Computed values

Compound, Case, Theory, Remark, net W loading per cycle at T = 100 °C [atoms/nm²], net W loading per cycle at T = 200 °C [atoms/nm²], net W loading per cycle at T = 300 °C [atoms/nm²], net W loading per cycle at T = 400 °C [atoms/nm²]
"thermal ALD W on W(110), pulse sequence WO₂Cl₂ → HI → H₂", "doses: 10 Pa for 2 s then 100 Pa for 10 s then 100 Pa for 10 s, with 5 s purges", a mean-field microkinetic model on RPBE//rev-vdW-DF2 (worse than guessing on published processes), "this model missed its lab check; saturation is unsure, as dense layers rebuild the surface; no growth of W; that may be false, as this functional puts deposition too far uphill", 0.00, 0.00, 0.00, 0.00